According to MACE-MPA-0 (machine-learned potential), AlB₄N₄P in R3m has a G_Hill of 126.6 GPa, a Young's modulus E in the Hill approximation of 323.5 GPa, an elastic modulus C11 of 399.2 GPa, an elastic modulus C12 of 149.8 GPa, an elastic modulus C13 of 135.0 GPa and an elastic modulus C33 of 561.9 GPa. At the PBEsol level, LuSc₅Ta₂O₁₄ (lutetium scandium tantalum oxide) in C2 shows a shortest bond length from O to its first coordination sphere of 1.896 angstrom and a maximum distance from O to its first-shell neighbors of 2.307 angstrom. According to WC, VO in Pm-3m (on the lattice of NbO) has a density of electronic states g(E) within roughly 0.2 eV on either side of the Fermi level of 0.768 states/eV per atom, a spin polarisation in the vicinity of the Fermi level of 29.76 % and a largest on-site spin moment of 0.178 μ_B. According to r2SCANh, ZrTi₃O₈ (zirconium titanium oxide) in C222 (+1% uniaxial strain along [010]) has a computed smallest valence-to-conduction band gap at the same k-point of 3.502 eV. At the LDA level, AlBNAs in P3m1 shows a hole conductivity effective mass (directional harmonic mean) of 0.328 m0, a G_Hill of 108.5 GPa, a Young's modulus E in the Hill approximation of 264.2 GPa, an elastic modulus C11 of 346.9 GPa and an elastic modulus C12 of 74.87 GPa. According to PET-MAD-S 1.6 (machine-learned potential), BiGa3Al2N6 in P3m1 has an elastic modulus C44 of 11.02 GPa. According to PBEsol, intermetallic Cu₁₂AlZnBi₂ in P-6m2 (-2.4% uniaxial strain along [11-20]) has a c-axis lattice parameter of 8.441 angstrom, a mass per unit volume of 9.705 g/cm^3, a mean distance to the closest neighbouring atom of 2.549 angstrom, a shortest bond length from Al to its first coordination sphere of 2.623 angstrom, a maximum distance from Al to its first-shell neighbors of 2.771 angstrom and an average strain perpendicular to the loading direction of 0.934 %. At the PET-OMat-S (machine-learned potential) level, intermetallic CoPtMnNi in P4mm (remark: doubtful: it relaxed to a cell whose proportions differ from the given one's by over 8%) shows a softest optical mode frequency at q = 0 (negative if unstable) of 119.5 1/cm. According to optB88-vdW, Sc₄InN₅ (scandium indium nitride) in I4/m (+1% biaxial strain in the (001) plane) has a computed E_g of 1.00 eV. At the PBE level, ε-FeSi-type NiSi (-1% uniaxial strain along [001]) shows a density of electronic states g(E) within roughly 0.2 eV on either side of the Fermi level of 0.345 states/eV per atom, a strain energy E_s of 0.281 meV per atom and a stress along the uniaxial loading direction (positive for tension) of -0.834 GPa. According to PET-OMat-S (machine-learned potential), LuSbAs in C2 has a mean atomic volume of 24.1 Å³/atom. At the PET-OMat-S+D3(BJ) (machine-learned potential) level, CaCdI₄ (calcium cadmium iodide) in C2/m shows a compression modulus of 14 GPa.